{"compound": "Pca2_1 ZrO2:Mg with 3.12% Mg on the cation sublattice and 1.56% compensating plus 3.12% uncompensated V_O on the O sublattice", "system": "zero stress, one Zr31MgO61 special quasirandom structure (SQS)", "method": "PBEsol", "remark": "not checked against measurements", "Hill-averaged bulk modulus [GPa]": 193, "arithmetic mean of the Voigt and Reuss shear moduli [GPa]": 90}
{"compound": "reaction Ir(EtCp)(cod)* → Ir(cod)* + (EtCp)* on Ir(211) precovered with 7.7 NH per nm²", "system": "1.82 nm² cell, cod: 1,5-cyclooctadiene", "method": "optB88-vdW//rev-vdW-DF2", "remark": "the same calculation in rev-vdW-DF2 missed its lab check on clean surfaces' barriers; the saddle has no imaginary mode on a rigid slab; any barrier to entering the layer is left out; DFT didn't follow the whole path", "TS energy vs. gas-phase reactant [eV]": -0.20}
{"compound": "reaction Rh(acac)(cod)* → Rh(cod)* + acac* on Rh(211) precovered with 11.2 H per nm²", "system": "1.78 nm² cell, acac: acetylacetonate, cod: 1,5-cyclooctadiene", "method": "rev-vdW-DF2", "remark": "this method missed its lab check on clean surfaces' barriers; only an estimate, as no saddle converged", "activation barrier relative to the adsorbed reactant [eV]": 0.29}
{"compound": "bare Ge(001)-2×1", "system": "band of the antisymmetric C-H stretch of CH3 bonded to Si (2 modes per cell) at the reacting site after the step SiH3CH3(g) → SiH2CH3* + H* (at the two atoms of one dimer (bare Ge and bare Ge)), 2.6 nm² surface cell", "method": "PBEsol", "remark": "not checked against measurements; the product may have lower forms; rough, from few k-points", "infrared band strength per cell, summed over the two in-plane axes [km/mol]": 3.8}
{"compound": "amorphous InGaZnO4 quenched at 3 K/ps", "system": "O atom (bonded to 1 In, 2 Ga and 1 Zn; 3.27 Å from the defect) at an O vacancy holding one H (charge -1; as H on metal; the missing O was bonded to 1 In, 1 Ga and 2 Zn; nearest metals Zn at 1.3 Å, Ga at 1.9 Å, Zn at 1.9 Å, In at 2.6 Å and Ga at 3.2 Å)", "method": "r2SCAN", "remark": "not checked against measurements; a learned potential made the glass; it may ionize in a larger cell; metals trap two of the electrons, and in HSE06 such forms are almost never as stable as charge +1; without the cell's charged background, about 0.2 eV higher per unit of positive charge; with the core hole its sign may differ", "initial-state oxygen 1s core-electron binding energy minus its mean value in the film without defects [eV]": 0.41, "O 1s BE shift (initial state only, same atom, defective minus pristine) [eV]": -0.06}
{"compound": "h-boron nitride", "system": "nitrogen-beryllium pair (N_{B}–Be_{B}), at the measured lattice, charge +1, Cs symmetry, atom: the defect's N, with 3 N as neighbours", "method": "PBEsol", "largest wavenumber from the one-atom partial Hessian (rest of the lattice frozen) [cm^-1]": 1173}
{"compound": "bond cleavage in adsorbed MoOI yielding MoI* + O* on the Mo/Si termination of tetragonal MoSi2(110)", "method": "rev-vdW-DF2", "remark": "the saddle has no imaginary mode on a rigid slab", "breaking Mo-O bond distance at the TS [Å]": 2.74, "Bader charge on the adsorbate in the transition state (net) [e]": -1.64, "change in forward activation energy on including zero-point energy [eV]": -0.02}
{"compound": "V2N", "space_group": "P-31m", "system": "Pd migration by the vacancy mechanism, on V's site, paired with a vacancy of V", "method": "PBEsol on r2SCAN geometries", "remark": "not checked against measurements", "solute–vacancy binding energy (positive = attractive) [eV]": 0.46}
{"compound": "the reactant complex of the gas-phase ligand exchange PtH(CH3)2Cp + AlH3 → PtH2(CH3)Cp + AlH2(CH3)", "system": "singlet", "method": "ωB97X-D3(BJ)", "Pt–C separation for the bond that undergoes scission in the reaction [Å]": 2.07, "Pt–C Mayer BO (bond cleaved in the reaction)": 0.93, "Al–H separation for the bond that undergoes scission in the reaction [Å]": 1.60, "Al–H Mayer BO (bond cleaved in the reaction)": 0.93, "r_Pt–H (bond formed during the reaction) [Å]": 3.30, "Pt-H Mayer bond order (bond formed by the reaction)": 0.00}
{"compound": "clean (001) surface of InAs in the β2(2×4) structure", "system": "reaction Ga(CH3)3(g) → Ga(CH3)2* + CH3* (dissociative adsorption; Ga(CH3)2 goes to the As atom and CH3 to the In atom) at a threefold atom at the trench's edge and the dimer atom that it bears (bare In and bare As), 2.96 nm² supercell", "method": "r2SCAN+rVV10", "R(Ga-As) in the transition-state geometry, new bond [Å]": 2.59, "R(C-In) in the transition-state geometry, new bond [Å]": 2.41, "R(Ga-C) in the transition-state geometry, bond broken [Å]": 2.26, "lower bound on the imaginary frequency of the transition state [cm^-1]": 20}
{"compound": "cobalt", "space_group": "#225", "system": "solute Ag on the (111) surface, Ag adatom attached to the close-packed B-type step (triangular microfacet) of unreconstructed vicinal (332), terrace width 11.3 Å, one Ag per 7.3 Å of step", "method": "PBEsol", "local magnetic moment on Ag [μB]": 0.0}
{"compound": "Co atom inserted into amorphous AlN", "system": "charge +2 e, most stable site in each amorphous cell, cell-averaged", "method": "r2SCAN", "remark": "this method missed its lab check; a learned potential made the glass", "minimum interatomic distance to Co [Å]": 1.82}
{"compound": "CoSi2", "space_group": "Fm-3m", "system": "dissolved Sc, rich limits set by the pure elements or spontaneous vacancies, ignoring other compounds", "method": "r2SCAN", "remark": "this method missed its lab check; this route is in doubt", "activation energy for Co-vacancy-mediated diffusion at equilibrium under Co-rich conditions, referenced to the most stable site [eV]": 5.83, "equilibrium activation energy Q for diffusion via Co vacancies in the Si-rich limit, measured from its lowest-energy site [eV]": 2.76}
{"compound": "the reaction SiH2Cl2* → SiHCl2* + H* on Ni-terminated δ-Ni2Si(100) (axes b < a < c) precovered with 13.4 Si per nm²", "system": "1.05 nm² cell", "method": "RPBE//rev-vdW-DF2", "remark": "the surface itself rearranges", "reverse activation barrier from the separately adsorbed products [eV]": 2.03, "TS energy vs. gas-phase reactant [eV]": 0.92}
{"compound": "Mg substituting for Ru at the Σ3 (111)[1-10] symmetric tilt grain boundary in RuAl with the CsCl structure", "system": "solute swapped for a Ru atom 1.2 Å from the plane of the boundary, one per 0.62 nm² of boundary area", "method": "r2SCAN", "remark": "not checked against measurements", "segregation energy relative to a substitutional site in bulk RuAl (negative = favorable segregation) [eV]": 0.14}
{"compound": "a-InZnO (In:Zn = 2:1)", "system": "O atom (bonded to 3 In and 1 Zn; 3.88 Å from the defect) at an O vacancy holding two H (charge +2; as one H on metal and a hydroxyl; the missing O was bonded to 4 In; nearest metals In at 1.9 Å, In at 2.0 Å, In at 2.4 Å, In at 2.6 Å and In at 3.3 Å)", "method": "r2SCAN", "remark": "not checked against measurements; a learned potential made the glass; includes a lasting rearrangement of the glass; without the cell's charged background, about 0.2 eV higher per unit of positive charge; with the core hole its sign may differ", "initial-state oxygen 1s core-electron binding energy minus its mean value in the film without defects [eV]": -0.09, "O 1s BE shift (initial state only, same atom, defective minus pristine) [eV]": -0.03}
{"compound": "C dangling bond (backed by three C, a C on a Si site of the top layer) with added NH2 near the interface of SiO2 on the polar faces of 4H-SiC (model 4)", "system": "4H-SiC(0001) Si-face/SiO2, interface no. 1, 1.1 Å on the semiconductor side", "method": "r2SCAN", "remark": "one site in one model; the site was built around H, so may be tight; a lower structure may be missing; the defect moves or rebonds away from this site; its depth differs with its charge; not checked against measurements", "binding energy (positive if bound) relative to a free NH2 radical, charge +1 before and after [eV]": 2.50, "binding energy (positive if bound) relative to a free NH2 radical (Fermi level at the VBM of 4H-SiC) [eV]": 2.50}
{"compound": "a-GaZnO (Ga:Zn = 2:1)", "system": "O atom (bonded to 1 Ga and 3 Zn; 3.91 Å from the defect) at interstitial H (charge +1; as a hydroxyl; nearest metals Zn at 2.3 Å, Ga at 2.4 Å, Zn at 2.5 Å, Ga at 2.7 Å and Ga at 3.2 Å)", "method": "HSE06 on r2SCAN geometries", "remark": "such values missed their lab check; a learned potential made the glass; includes a lasting rearrangement of the glass", "NQCC C_Q for ¹⁷O [MHz]": 1.77}
{"compound": "surface-fluorinated monoclinic HfO2(-111) (F areal density 18.3 nm⁻²)", "system": "recoil ejection of HfF from the surface, kick 25° from the outward normal at a random open azimuth to the group HfF as a whole, which has 3 Hf-O and 4 Hf-F bonds to the surface and whose Hf lies 1.78 Å below the highest atom, 1.31 nm² cell at 0 K", "method": "r2SCAN+rVV10 on r2SCAN geometries", "remark": "not checked against measurements", "energy to remove a neutral HfF fragment to infinity without any relaxation [eV]": 20.67}
{"compound": "gas-phase loss of an Cl atom from LaCl3(py), giving LaCl2(py)", "system": "py: pyridine", "method": "PBE0-D3(BJ)//ωB97X-D3(BJ)", "remark": "not checked against measurements", "D_0 [eV]": 5.00}
{"compound": "a-InGaO (In:Ga = 3:1)", "system": "In atom (bonded to 5 O and 1 H; to 6 O without the defect; 2.30 Å from the defect) at an O vacancy holding one H (charge -1; as H on metal; the missing O was bonded to 2 In and 2 Ga; nearest metals Ga at 1.8 Å, In at 2.3 Å, In at 2.6 Å, Ga at 3.4 Å and Ga at 3.5 Å)", "method": "r2SCAN", "remark": "not checked against measurements; a learned potential made the glass; the structure isn't a minimum in HSE06; it may ionize in a larger cell; metals trap two of the electrons, and in HSE06 such forms are almost never as stable as charge +1; includes a lasting rearrangement of the glass; without the cell's charged background, about 0.2 eV higher per unit of positive charge; with the core hole its sign may differ", "initial-state indium 1s core-electron binding energy minus its mean value in the film without defects [eV]": 0.04, "In 1s BE shift (initial state only, same atom, defective minus pristine) [eV]": 0.27}
{"compound": "reaction Ni(iPr-amd)2* → Ni(CH3CH(CH3)NC(CH2)NCH(CH3)CH3)(iPr-amd)* + H* on Ni/Si-terminated NiSi(111) precovered with 3.9 I per nm²", "system": "1.54 nm² cell, iPr-amd: N,N'-diisopropylacetamidinate", "method": "r2SCAN+rVV10//rev-vdW-DF2", "remark": "the same calculation in rev-vdW-DF2 missed its lab check on clean surfaces' barriers; the barrier may be too high, as the path starts above the reactants' lowest state", "activation barrier relative to the adsorbed reactant [eV]": 1.81, "TS energy vs. gas-phase reactant [eV]": 0.24}
{"compound": "a-InGaO (In:Ga = 2:1)", "system": "O atom (neighbours Ga at 1.90 Å (which has 4 O), In at 2.12 Å (6 O), In at 2.17 Å (6 O), In at 2.26 Å (6 O)), undefected host, quenched structure no. 6, broadening width 1 eV, energies corrected to reproduce the experimental peak in ZnO", "method": "LAK with a full core hole on r2SCAN geometries", "remark": "not checked against measurements; a learned potential made the glass", "O K-edge absorption cross section at the 1st of 3 peaks [Mb]": 1.24, "oxygen K-edge photoabsorption cross section at peak 2 of 3 [Mb]": 1.04, "O K-edge XANES intensity at the top of peak 3 of 3 (as a cross section) [Mb]": 0.36}
{"compound": "the aqueous cleavage of the Ge-Cl bond of Ge(OH)3-Cl by H3PO4", "system": "3 further explicit waters, etchant at 1 mol/L, associative path", "method": "ωB97M-V/C-PCM//B3LYP-D4", "remark": "this method missed its lab check", "maximum Gibbs energy rise from the reactants or any minimum to a later transition state at 25 °C [kJ mol⁻¹]": 43.4, "base-10 logarithm of the per-bond Eyring rate in s⁻¹ at 25 °C and an etchant concentration of 1 mol L⁻¹": 5.2}
{"compound": "copper", "space_group": "#225", "system": "Zr-Cl pair (Zr on Cu's site and Cl on Cu's site), 108-site supercell, pair separation 2.56 Å, lattice-site separation 2.53 Å, 2 common host neighbors", "method": "RPBE on rescaled r2SCAN geometries", "remark": "the same calculation in r2SCAN missed its lab check on indium's pairs in Cu and Ag", "pair binding energy (positive when binding is favorable) [eV]": 0.306}
{"compound": "freestanding Hf0.5Zr0.5O2 membrane with (001) faces and 6 cation layers, derived from the monoclinic P21/c polymorph", "system": "Hf/Zr alternating planes, 2×1 cell, bare surfaces, 2 Sc_Hf and 1 V_O per 53 Å² cell, dopants in the subsurface cation layer of the face whose vacuum level was lower before doping", "method": "LDA on r2SCAN+rVV10 geometries", "remark": "not checked against measurements", "Sc solution energy with bixbyite Sc2O3 as source and monoclinic HfO2 as sink [eV per Sc]": 0.481, "Δ(ΔE_vac) on doping (higher minus lower vacuum-level face of the undoped film) [eV]": -0.40}
{"compound": "Si0.5Ge0.5(100)-(2×1), with one F on each dimer atom", "system": "etch step (*Ge)(*Si)(*SiF)GeF + F(g) → (*Si)(*SiF)GeF2 + *Ge• (F• breaking the Ge-Ge back bond), at a site where one Ge atom starts bonded to F at 1.74, Si at 2.40, Si at 2.47, Ge at 2.44 Å, 1.22 nm² cell", "method": "rev-vdW-DF2//r2SCAN+rVV10", "remark": "not checked against measurements; its electronic state is in doubt; one random arrangement of the alloy", "reaction energy from the separated reactants to the product [eV]": -3.29}
{"compound": "amorphous In-Ga-Zn oxide (In:Ga:Zn = 1:1:4)", "system": "Zn atom (bonded to 4 O; 3.64 Å from the defect) (the higher in coupling of 2 such) at interstitial H (charge -1; as a hydroxyl; nearest metals Ga at 2.4 Å, Ga at 2.6 Å, Ga at 2.6 Å, Zn at 2.7 Å and Zn at 2.8 Å)", "method": "r2SCAN", "remark": "such values missed their lab check; a learned potential made the glass; it may ionize in a larger cell; metals trap two of the electrons, and in HSE06 such forms are almost never as stable as charge +1; includes a lasting rearrangement of the glass; the sign means little, as η is near 1", "C_Q(⁶⁷Zn) [MHz]": 27.1, "EFG tensor asymmetry": 0.92}
{"compound": "clean (110) facet of GaAs", "system": "etch step (*AsH)(*F)GaF2 → the surface without it + GaF3(g) (GaF3 leaving; once the site has reacted with 3 HF), cell area 1.35 nm²", "method": "r2SCAN+rVV10", "remark": "not checked against measurements; it's only for a move to another site; the saddle may be that of another motion", "reaction barrier height [eV]": 0.59, "transition-state energy relative to the adsorbed products [eV]": 0.54, "overall reaction barrier, taken as the greatest climb from any state to a later one on the energy profile including desorption [eV]": 2.01}
{"compound": "surface-hydroxylated α-Al2O3(0001) with bridge-bonded OH at an areal density of 15.3 nm⁻²", "system": "band of the bend of OH bonded to two Al (mixed with the bend of OH bonded to two Al and Mo; the highest in wavenumber of 7 such; one mode per cell) at the reacting site before the step O-H* + (O)2MoF4* → (O)3MoF3* + HF (earlier: MoF6 binds at O-H and loses F as HF, then the grafted group loses F as HF to another O-H), 1.4 nm² surface cell", "method": "rev-vdW-DF2", "remark": "such values missed their lab check in r2SCAN+rVV10", "harmonic normal-mode frequency [cm^-1]": 1052}
{"compound": "WF6 on the clean C(100) (2×1) surface, dimers symmetric", "system": "molecular adsorption, coverage 0.99 nm⁻²", "method": "rev-vdW-DF2//r2SCAN+rVV10", "remark": "the same calculation in r2SCAN+rVV10 missed its lab check; at best metastable, as a reacted form is lower in r2SCAN+rVV10", "adsorption energy, defined as E(adsorbate/surface) − E(surface) − E(free adsorbate) [eV]": -0.30}
{"compound": "amorphous SiO2 with 4.1 OH/nm²", "system": "band of the O-H stretch of hydrogen-bonded OH bonded to Hf and Si (one mode per cell) at the reacting site before the step O-H* + O-HfI3* → (O)2HfI2* + HI (earlier: HfI4 binds at O-H and loses I as HI), 1.5 nm² surface cell", "method": "rev-vdW-DF2", "remark": "such values missed their lab check in r2SCAN+rVV10; one small patch, and a learned potential made the glass", "harmonic normal-mode frequency [cm^-1]": 3272}